* the gas-phase protolysis Si(CH3)2(N(CH3)2)(OH) + H2O → Si(CH3)(N(CH3)2)(OH)2 + CH4: transition-state theory with Eckart tunneling on PW6B95-D3(BJ)//ωB97X-D3(BJ) (remark: the same calculation in ωB97M-V missed its lab check on rates) log10 rate constant (cm3 molecule-1 s-1, 100 °C, high-P limit) -38.8, log10 rate constant (cm3 molecule-1 s-1, 200 °C, high-P limit) -33.9, log10 rate constant (cm3 molecule-1 s-1, 300 °C, high-P limit) -30.6, log10 rate constant (cm3 molecule-1 s-1, 400 °C, high-P limit) -28.2
* pristine (10-10) surface of wurtzite ZnO, ordered monolayer of C6H6O (R-OH → RO* + H*, R = phenyl, H* on a surface anion), 3.98 molecules per nm², 2 per cell: r2SCAN+rVV10 on rev-vdW-DF2 geometries (remark: this kind of calculation missed its lab check; such changes were mostly too negative) work function shift relative to the uncoated surface, from the vacuum potential step in the absence of band bending -0.04 eV
* third transition state in the aqueous oxidation of the Si-H bond of Si(SiH3)(CH3)(OH)-H (a cluster model of silicon with carbon) by peracetic acid, 3 further explicit waters, etchant at 1 mol/L, multistep oxidation; at this point: H-O forms, Si-H breaks, O-O breaks and H transfer: B3LYP-D4/C-PCM Si(central)–H(leaving) bond length 1.587 Å, modulus of the imaginary frequency ω_i 547 1/cm
* adsorbed SiH3Br on Si–Ti-terminated C54-TiSi2(131) (lattice constants ordered a < b < c): rev-vdW-DF2 (remark: some starts fell apart, so it may be short-lived) ΔE_ZPE,ads -0.01 eV, Bader charge on the adsorbate (net) -0.78 e, work function change upon adsorption at one adsorbate per 1.11 nm² 0.30 eV, upper end of the adsorbate's harmonic vibrational spectrum 2133 1/cm